Within rev-vdW-DF2, BBB adsorbed on Ir(211) (remark: this method missed its lab check) is found to have a formation energy w.r.t. BH$_3$(g) + H$_2$(g) of -4.58 eV.
CHCCHCHCC(ads) on Mo(110) was studied in optB88-vdW//rev-vdW-DF2 (remark: the same calculation in rev-vdW-DF2 missed its lab check), where its formation energy w.r.t. CH$_4$(g) + H$_2$(g) equals 4.29 eV.
Ni(cyclo[CCHCHCHCH])(CH2CHCH2) adsorbed on Ni-terminated δ-Ni2Si(100) (axes b < a < c) was studied in optB88-vdW//rev-vdW-DF2 (remark: the same calculation in rev-vdW-DF2 missed its lab check), where its formation energy referenced to solid Ni and gas-phase CH$_4$ and H$_2$ equals 7.13 eV.
F on O's site in amorphous InGaZnO4 of low density (5.24 g/cm³) (at an O site originally bonded to Ga at 1.81 Å, Ga at 1.85 Å, Zn at 2.01 Å, Fermi level at the conduction band minimum, against ½F2 and ½O2) was studied in r²SCAN (remark: a learned potential made the glass; not checked against measurements; one site in one model; may include the glass's own relaxation), where its formation energy of the defect in the +1 charge state equals -0.47 eV.
SiH2N(C(CH3)(NCH3))(CH3) adsorbed on Ru(10-15) was studied in rev-vdW-DF2 (remark: this method missed its lab check; some starts fell apart, so it may be short-lived), where its E$_f$ (vs. CH$_4$(g), NH$_3$(g), SiH$_4$(g), H$_2$(g)) equals -0.07 eV.
Within optB88-vdW//rev-vdW-DF2, CH$_3$CH(C)NCHC(ads) on Ni(111) (remark: the same calculation in rev-vdW-DF2 missed its lab check) is found to have a formation energy relative to CH$_4$(g), NH$_3$(g) and H$_2$(g) of 5.72 eV.
Within optB88-vdW//rev-vdW-DF2, Ta(NH2)(HF)F2 adsorbed on N-terminated ε-TaN(10-11) (remark: the same calculation in rev-vdW-DF2 missed its lab check; some starts fell apart, so it may be short-lived) is found to have a formation energy referenced to solid Ta and gas-phase HF, NH$_3$ and H$_2$ of -5.68 eV.
Within rev-vdW-DF2, Ti(CH3CH(CH2)CH3)I3 adsorbed on Al-terminated γ-TiAl(110) (remark: this method missed its lab check) is found to have a formation energy referenced to solid Ti and gas-phase CH$_4$, HI and H$_2$ of -3.17 eV.
Within optB88-vdW//rev-vdW-DF2, CH3C(C)CH2 adsorbed on W(110) (remark: the same calculation in rev-vdW-DF2 missed its lab check) is found to have a formation energy w.r.t. CH$_4$(g) + H$_2$(g) of 2.19 eV.
surface-bound Ni(CH$_2$CHCH$_2$)(CH$_2$CCH$_2$) on silicon-terminated NiSi$_2$(111) was studied in r2SCAN+rVV10//rev-vdW-DF2 (remark: the same calculation in rev-vdW-DF2 missed its lab check), where its formation energy referenced to solid Ni and gas-phase CH$_4$ and H$_2$ equals 5.41 eV.
SiHF2 adsorbed on Si-terminated Mo3Si(110) was studied in r2SCAN+rVV10//rev-vdW-DF2 (remark: the same calculation in rev-vdW-DF2 missed its lab check), where its formation energy relative to HF(g), SiH$_4$(g) and H$_2$(g) equals -3.66 eV.
CN(ads) on HfN(100) with Hf/N termination was studied in optB88-vdW//rev-vdW-DF2 (remark: the same calculation in rev-vdW-DF2 missed its lab check; the program warned about an electronic state), where its formation energy relative to CH$_4$(g), NH$_3$(g) and H$_2$(g) equals 1.12 eV.
Within rev-vdW-DF2, hydrogen adatom on the (110) face of IrAl with both aluminum and iridium in the terminating layer (remark: this method missed its lab check) is found to have a formation energy w.r.t. H$_2$ gas of -0.62 eV.
Within r2SCAN+rVV10//rev-vdW-DF2, BO(ads) on RhAl(110) with Al/Rh termination (remark: the same calculation in rev-vdW-DF2 missed its lab check) is found to have a formation energy relative to BH$_3$(g), H$_2$O(g) and H$_2$(g) of -2.12 eV.
Within RPBE//rev-vdW-DF2, SiHF$_2$ adsorbed at the (011) face of PtSi with Si termination (axis convention b < a < c) (remark: the same calculation in rev-vdW-DF2 missed its lab check) is found to have a formation energy relative to HF(g), SiH$_4$(g) and H$_2$(g) of -2.72 eV.
Within optB88-vdW//rev-vdW-DF2, CH$_3$CH adsorbed at the (011) face of IrSi with Si termination (axis convention b < a < c) (remark: the same calculation in rev-vdW-DF2 missed its lab check) is found to have a formation energy w.r.t. CH$_4$(g) + H$_2$(g) of 1.32 eV.